Simulation summary

We ran LAK on r2SCAN geometries on an O atom (bonded to 3 Zn; 2.95 Å from the defect) at interstitial H (charge -1; as a hydroxyl; nearest metals Zn at 2.4 Å, Ga at 2.4 Å, Zn at 2.4 Å, Zn at 2.7 Å and Zn at 2.7 Å) in amorphous Ga-Zn oxide (Ga:Zn = 1:2) (remark: such values missed their lab check; a learned potential made the glass; metals trap two of the electrons, and in HSE06 such forms are almost never as stable as charge +1) and found that its ¹⁷O C_Q is 4.69 MHz.

We ran HSE06-D3(BJ)//r2SCAN+rVV10 on the reaction PH3(g) → PH2* + H* (dissociative adsorption) at the two atoms of the upper terrace's last dimer (bare Si and bare Si) on Si(001)-(2×1) with SB steps having rebonded edges and H passivation away from the reaction site (4.73 nm² cell) (remark: r2SCAN+rVV10 missed its lab check on barriers) and found that its activation energy with respect to the adsorbed reactant is 0.58 eV, its transition state energy with respect to the isolated reactants is -0.45 eV and its reverse barrier is 1.95 eV.

We ran PBE0-D3(BJ)//ωB97X-D3(BJ) on the gas-phase dissociation ZnEt2(NH3) → ZnEt(NH3) + C2H5 (remark: not checked against measurements) and found that its D_0 is 2.74 eV.

We ran RPBE//rev-vdW-DF2 on CH3NHCH2 adsorbed on Ru(0001) (remark: the same calculation in rev-vdW-DF2 missed its lab check) and found that its reaction energy to form it from the gases CH4, NH3 and H2 is 2.15 eV.

When δ-molybdenum mononitride (space group P63mc) is calculated with r2SCAN+rVV10//rev-vdW-DF2 (remark: not checked against measurements), the heat of formation is -0.59 eV/atom. In the lab, MoN (phase not stated) shows a formation enthalpy of -17 kcal/mol, or -0.369 eV/atom.

We ran r2SCAN on a CsCl-type RuAl bicrystal with Cl-for-Al substitution at its Σ5 (310)[001] symmetric tilt boundary (1.18 solute atoms per nm²) and found that its shortest Cl-Ru contact is 2.31 Å, its shortest Cl-Al contact is 2.62 Å, its Bader-analysis charge state of the chlorine solute (negative = electrons gained) is -0.69 e and its normal expansion relative to the clean grain boundary is 0.04 Å.

We ran r2SCAN on a Ga atom (bonded to 6 O at 1.86 to 2.16 Å) in amorphous indium gallium zinc oxide with an atomic ratio of In:Ga:Zn = 3:1:1 (defect-free, quenched sample 1) (remark: such values missed their lab check; a learned potential made the glass) and found that its ⁷¹Ga NMR quadrupolar coupling parameter C_Q is -25.7 MHz and its η (EFG) is 0.08.

When the gas-phase ion-pair formation e⁻ + SiF2(NCO) → SiF2⁺ + NCO⁻ + e⁻ is calculated with CCSD(T)//ωB97X-D3(BJ) (remark: not checked against measurements), the Eth (thermochemical, 0 K) is 10.15 eV.

We ran PBE0-D3(BJ)//ωB97X-D3(BJ) on dissociative ionization of gaseous TiFCl3 into TiCl3 + F⁺ + 2 e⁻ by electron impact (remark: not checked against measurements) and found that its Eth (thermochemical, 0 K) is 22.75 eV.

We ran r2SCAN on an additional H atom in a-Pd80Si20 (mean over cells, without zero-point energy) (remark: this method missed its lab check on diffusion barriers; for H in metallic glasses such barriers are mostly above the measured ones; a learned potential made the glass) and found that its activation energy for permeation per atom relative to H2 gas is 0.20 eV and its diffusion activation energy ED is 0.34 eV.

When the band of the O-H stretch of weakly hydrogen-bonded OH bonded to Si (one mode per cell) at the reacting site before the step O-H* + HfCl4 → O-HfCl3* + HCl on amorphous SiO2 with 4.1 OH/nm² (1.5 nm² cell) is calculated with PBEsol (remark: one small patch, and a learned potential made the glass), the average bond length for the stretching mode is 0.979 Å.

We ran r2SCAN on Cu self-diffusion along the Σ9 (114)[1-10] symmetric tilt grain boundary in fcc Cu (remark: this method missed its lab check) and found that its VFE of Cu is 0.88 eV and its Cu self-interstitial formation energy is 1.74 eV.

We ran ωB97M-V/SMD//B3LYP-D4 with no outer waters on the ligand-exchange equilibrium [Zr(C2H4NO2)(OH)3(H2O)] + C2H5NO2 ⇌ [Zr(C2H4NO2)2(OH)2(H2O)] + H2O in water (ligand, in any protonation state: glycinate) (remark: not checked against measurements, and ωB97M-V/SMD's mean absolute error on binding constants is 8.1 log units) and found that its logarithmic equilibrium constant log K at 25 °C is 3.6 and its standard free energy of reaction (ΔG°_r, 25 °C) is -20.4 kJ/mol.

We ran rev-vdW-DF2 on Ta((CH3)3CNH2)(NH) adsorbed on N-terminated ε-TaN(10-11) (remark: this method missed its lab check) and found that its formation energy relative to Ta(s), CH4(g), NH3(g) and H2(g) is 0.30 eV.

We ran r2SCAN on Zn incorporated on the Ge sublattice in rutile germanium(IV) oxide (charge -2, atom: O with 2 Ge at 1.81 Å and 1 Zn at 2.00 Å, 2.0 Å from the defect) and found that its ground-state q_Bader(O) is -1.31 e and its O Bader charge variation ΔQ with respect to the perfect lattice is -0.02 e.

We ran ωB97M(2) with measured sublimation enthalpies and rev-vdW-DF2's formation energy of the solid on W(CH3)6(g) + Si2H6(g) → WSi2(s) + 3 H2(g) + 6 CH3(g) (remark: the same calculation in ωB97M-V missed its lab check) and found that its ΔH(298 K) of reaction is 5.34 eV.